Computed values

According to r²SCAN, a Co2FeSi3(301) slab (space group P2_12_12_1) has a surface energy γ of 2.07 J m⁻².

According to r²SCAN, a Ti2AlGaCs2O8(100) slab (space group P2_1) has a surface energy γ of 0.47 J m⁻².

According to r²SCAN, Ni12Co8CsN4 (space group P4/mmm) has a density of 6.63 g cm⁻³, an energy above the lowest-energy combination of other phases of 123 meV/atom, an atomization energy per atom of 4.46 eV per atom and a density of states at the Fermi level of 0.75 per eV per atom.

According to r²SCAN, a neutral vacancy on the Cd sublattice (V_Cd) in Cd4Mg12Se15 (space group I-43m) has a ΔM_tot per vacancy of 0.00 Bohr magnetons.

At the r2SCAN+rVV10 level, TiScSb (space group P4/nmm) shows a shear modulus μ of 49 GPa and a Young modulus of 126 GPa.

At the r²SCAN level, GeSi4C5 (space group I-4) shows a formation energy from the elements of -0.17 eV per atom.

At the r²SCAN level, CuCaNaSiC6 (space group P3m1) shows an atomic volume of 13.8 Å^3/atom.

According to r2SCAN+U+rVV10, V2NiF12 (space group P2_1) has an exfoliation energy of 13.8 meV Å⁻².

At the HSE level, AgLiSiS3 (space group Cc) shows a formation energy from the elements of -0.82 eV per atom.

At the r²SCAN level, a Tl4Hf6B3(0001) slab (space group P-3m1) (remark: on (0001), next to Tl) shows a r2SCAN E_act for surface dissociation of H2 (gas-phase initial state) of 1 eV, a r2SCAN transition-state energy for H2 dissociation of 1.00 eV and an E_ads(dissociated H2, adjacent fragments, r2SCAN) of 0.33 eV.

According to r²SCAN, Ta2HfB2 (space group P4_2/mnm) has a formation energy from the elements of -0.65 eV per atom.

At the r2SCAN+rVV10 level, RhLa4Te3 (space group Pm-3m) shows a density of 6.73 g cm⁻³, an energy above the lowest-energy combination of other phases of 167 meV/atom, an atomization energy per atom of 5.19 eV per atom and a density of states at the Fermi level of 0.94 per eV per atom.

According to r²SCAN, a neutral vacancy on the Ca sublattice (V_Ca) in IrCaAs (space group Pnma) has a ΔM_tot per vacancy of 0.00 Bohr magnetons.

According to r²SCAN, GaPt2Fe3 (space group Immm) has a net spin moment of 1.54 Bohr magnetons per atom.

At the r2SCAN+rVV10 level, ordered In0.875Al0.125As (space group F-43m) shows a bulk modulus of 62 GPa.

According to r²SCAN, the (110) surface of Ag3Ge2Si3P6 (space group I-43m) has a WF of 4.60 eV.

At the r2SCAN+rVV10 level, a CuTbS2(102) slab (space group P2_1/c) (remark: 4f levels left out) shows an ionization potential (IP) of 4.83 eV.

According to DD-r2SCANH with spin-orbit coupling, Ca3Zn3Te2O12 (space group Ia-3d) has a smallest vertical gap relative to the band gap E_g, both from DD-r2SCANH of 0.00 eV.

At the r²SCAN level, AlFeAc2O6 (space group Fm-3m) shows a bulk modulus of 193 GPa.

According to r²SCAN, ZnK2Se2 (space group Ibam) has a bulk modulus of 24 GPa.

According to r²SCAN, MgV2B6 (space group R-3m) has a shear modulus μ of 242 GPa and a Young modulus of 545 GPa.

According to r²SCAN, ZnLi2S2 (space group P4_2/nmc) has a formation energy from the elements of -1.21 eV per atom.

According to r²SCAN, Lu4Co6NiGa (space group R-3m) (remark: the magnetic order is undecided) has a max. atomic moment of 1.65 Bohr magnetons, a saturation magnetic polarisation J_s of 0.00 T, an absolute value of the spin polarization at E_F of 0.00 % and an energy gain of the FM state over the most stable alternative spin configuration of -3.2 meV per magnetic atom.

At the r2SCAN+rVV10 level, KS9 (space group C2) shows an atomic volume of 26.4 Å^3/atom.

According to r²SCAN, Cu2GeO3 (space group Cc) has an atomic volume of 12.4 Å^3/atom.

At the r²SCAN level, a LiNbO3-type MgGeO3(10-14) slab (remark: may be polar) shows a surface energy γ of 1.58 J m⁻².

At the r²SCAN level, Nb3SrO6 (space group P-6) shows a formation energy from the elements of -2.79 eV per atom.

According to r2SCAN+U, SrLa15Ni8O24F16 (space group P1) (remark: the magnetic order is undecided) has a net spin moment of 0.11 Bohr magnetons per atom.

At the HSE level, BeCdSe2 (space group P4_12_12) shows a hole Fermi surface complexity factor (HSE06) of 1.0, a HSE06 hole effective mass along the lightest direction of 0.86 m_e, a largest principal hole effective mass (HSE06) of 1.29 m_e, a minimum vertical separation between the two highest valence bands near the VBM (HSE06) of 0.06 eV, an assured hole complexity factor calculated with the HSE06 hybrid functional of 1.0 and an assured valence-band density of states effective mass at the HSE06 level of 0.94 m_e.

According to the study of adsorption in HSE06 (starting from r2SCAN+rVV10's structures), a HfCuCsSe3(100) slab (space group Pnma) has a ΔE_ads(CO) at the HSE06 level of -0.11 eV.

According to band alignment in G0W0 (on r2SCAN's bands), a HgF2·H2O(10-2) slab (space group P2_1) has an E_vac − E_VBM at the G0W0 level of 9.43 eV and an EA (G0W0, most stable surface) of 4.65 eV.

At the r²SCAN level, the (103) surface of Ba2RhH6 (space group I4/mmm) shows a surface energy γ of 0.47 J m⁻².